Calculated properties

## amorphous SiO2 with 4.1 OH per nm², reaction O-H* + PH3 → O-PH2* + H2, 1.45 nm² cell, gas at 10 Pa
transition-state theory on rev-vdW-DF2//r2SCAN+rVV10 results
remark: this method missed its lab check on sticking probabilities; one patch of a glass that a learned potential made; the slab has a lower form
Arrhenius activation energy of the reaction from the adsorbed state (250 °C): 2.70 eV
log10 of the rate constant of the reaction from the adsorbed state in s⁻¹ (250 °C): -15.0
log10 of the reverse rate constant in s⁻¹ (250 °C): -11.7
log10 of the reaction probability per collision (250 °C): -26.3

## formation of [Hg(NO3)(H2O)5]⁺ from [Hg(H2O)6]²⁺ and NO3⁻ with release of H2O in aqueous solution, ligand, in any protonation state: nitrate
ωB97M-V/C-PCM//B3LYP-D4 with no outer waters results
remark: the same calculation in ωB97M-V/SMD missed its lab check
log10 of the binding constant at 25 °C: 2.7

## pristine Mo(110), reaction Ru(tmm)(CO)3 → C7H5O3Ru* + H* (by C-H scission; Ru(tmm)(CO)3 = tricarbonyl(trimethylenemethane)ruthenium) at a full inhibitor layer of butanal (bound by butanal → C4H7O* + ½ H2; 5.9 per nm²), less one molecule per cell,, 1.54 nm² of surface per supercell
optB88-vdW//r2SCAN+rVV10 results
remark: not checked against measurements; the inhibitors move aside, over an unknown barrier
reaction energy (from the separated reactants to the adsorbed products): -0.28 eV

## gaseous Ru(hfac)3, hfac: hexafluoroacetylacetonato
PBE0-D3(BJ) results
dipole moment: 0.22 D
HOMO energy: -7.50 eV
calculated HOMO-LUMO gap: 3.08 eV
zero-point energy: 537.7 kJ/mol
standard entropy at 298 K: 934 J/(mol K)
harmonic wavenumber of the strongest infrared band: 1245 cm-1

## anatase (TiO2), N–H defect pair (N_O–H_i), charge 0, Cs symmetry, atom: the defect's H, with 1 N as neighbours
r²SCAN results
on-site force constant (stiffest axis, with all other atoms held): 39.4 eV/Å²
on-site force constant (middle axis, with all other atoms held): 2.94 eV/Å²
on-site force constant (softest axis, with all other atoms held): 1.66 eV/Å²
harmonic zero-point energy with H less that with D: 85 meV

## gaseous MoO2(OEt)⁺, singlet, cation of: ethoxodioxomolybdenum
ωB97X-D3(BJ) results
shortest Mo-O distance (center to ligand): 1.649 Å
longest Mo-O distance (center to ligand): 1.781 Å
smallest O-Mo-O angle: 106 degrees
largest O-Mo-O angle: 110 degrees

## amorphous-phase Si3N4, reaction Si-N + HCl → Si-Cl + H-N of one molecule with one Si-N bond, at one 1.66 Å bond picked for a low product, with the attacked Si bonded to 4 N, and the leaving N to 3 Si at angles of 113° and 121° to the bond, in the product
r2SCAN+rVV10 results
remark: a learned potential made the glass; other bonds change too; the molecule splits at another bond first; the attacked bond doesn't fully break
distance from the attacked Si to the leaving N: 1.77 Å
distance from the attacked Si to the molecule's Cl: 2.08 Å
distance from the molecule's Cl to the transferred H: 2.21 Å
distance from the leaving N to the transferred H: 1.03 Å

## cubic diamond (C), Al–As defect pair (AlC–AsC), lowest-energy structure taken separately for each charge
HSE06 results
remark: the pair may not be bound
relaxation volume (charge 0): 20.0 Å³
slope of the formation energy with tensile biaxial strain in the (001) plane (charge 0): -1032 meV/%
slope of the formation energy with tensile strain under uniaxial stress along [110] (charge 0, minimum over orientations): -572 meV/%
slope of the formation energy with tensile strain under uniaxial stress along [110] (charge 0, maximum over orientations): -450 meV/%

## an N dangling bond (backed by three Ga) near the interface of Si3N4 on the polar faces of GaN, 0.9 Å into the GaN from interface 2, the N face, (000-1), of GaN against Si3N4, total charge 0, reaction: N-H + H′2 → N-H′ + HH′
HSE06 + transition-state theory with a kT/h prefactor results
remark: one path at one site in one model; more than one step, with one saddle converged; not checked against measurements
log10 of the zero-point-corrected forward rate per second (at 125 °C): -13.3
log10 of the zero-point-corrected forward rate per second (at 400 °C): -2.3
log10 of the zero-point-corrected reverse rate per second (at 125 °C): -4.3
log10 of the zero-point-corrected reverse rate per second (at 400 °C): 3.0

## Hf3Ni7 in P-1, r²SCAN geometry, a < b < c setting
r2SCAN with spin–orbit coupling + Boltzmann transport with a constant mean free path results
remark: the same calculation in r2SCAN missed its lab check
ordinary weak-field Hall coefficient at 295 K (negative if electron-like) (averaged over directions): 1.68 ×10⁻¹⁰ m³/C

## monoclinic HfO2 in P21/c, Ag at the Hf position (AgHf), μ_tot(q = -2) = 1 μB, μ_tot(q = -3) = 0 μB
HISS results
mass-weighted displacement ΔQ between the charge states (-2/-3): 4.45 amu^½ Å
largest displacement of an atom between the charge states (-2/-3): 0.38 Å

## gas-phase reaction TiH(NEt2)3 → Ti(NEt2)2 + HNEt2
PBE0-D3(BJ) results
remark: not checked against measurements; the saddle lies below the separated products; the products need a change of spin
activation enthalpy at 298 K (one step): 198.6 kJ/mol
activation entropy at 298 K and 1 bar (one step): 7 J/(mol K)

## Pd2Si in P-62m, (10-11) surface, outer planes as cut: Pd/Pd/Pd/Pd at depths of 0.0/0.5/0.8/1.1 Å
rev-vdW-DF2 results
remark: not checked against measurements
work function: 4.77 eV
expt.: Pd2Si (P-62m): work function = 5.1 eV (approximate mid-value of reported values)

## zincblende GaAs, missing Ga atom (VGa), charge -1, spin 1, about C3v symmetry, nucleus: Ga with 4 As at 2.43 to 2.48 Å, 4.58 Å from the atom with the most spin, mean of 3 alike
PBEsol on HSE06 geometries results
remark: probably depends on the cell's size; the isotropic part lacks core polarization
isotropic ⁶⁹Ga hyperfine coupling a: 4.92 MHz
axial ⁶⁹Ga hyperfine coupling b (A∥ = a + 2b): 1.28 MHz

## CuAl in C2/m, (111) surface, outer planes as cut: Al2/Cu/AlCu/Cu at depths of 0.0/0.8/1.1/1.4 Å, axes: 12.1 × 4.1 × 6.9 Å
RPBE//rev-vdW-DF2 results
remark: not checked against measurements
surface energy (at mid-range chemical potentials): 1.41 J/m²

## gas-phase reaction ZnEt2 + H2S → ZnEt(SH) + C2H6
transition-state theory on ωB97M(2)//PBE0-D3(BJ) results
remark: not checked against measurements; the barrier from the reactants' complex may be much higher
log10 of the rate per molecule in s⁻¹ under 100 Pa of the co-reactant (200 °C): -6.1
log10 of the rate per molecule in s⁻¹ under 100 Pa of the co-reactant (300 °C): -4.6
log10 of the rate per molecule in s⁻¹ under 100 Pa of the co-reactant (400 °C): -3.5